Calculated properties

| crystal | space group | method | density of states at the Fermi level [per eV per atom] |
|---|---|---|---|
| HfNi$_4$Rh | No. 216 | r2SCAN meta-GGA | 0.83 |
| Ca$_2$Pt$_4$Ge$_3$ | No. 64 | r2SCAN meta-GGA | 0.44 |
| La$_2$FeAl$_3$ | No. 194 | r2SCAN meta-GGA | 0.65 |
| Ba$_3$Pt$_7$B$_2$ | No. 166 | r2SCAN meta-GGA | 0.21 |
| LaPd$_2$AsP | No. 129 | r2SCAN meta-GGA | 0.32 |
| In$_2$GaF$_8$ | No. 12 | r2SCAN meta-GGA | 0.093 |
| Tl2Mn2CrS6 | C2/m | r2SCAN meta-GGA | 0.36 |
| K2PaUSe4 | P2/m | r2SCAN+rVV10 | 0.35 |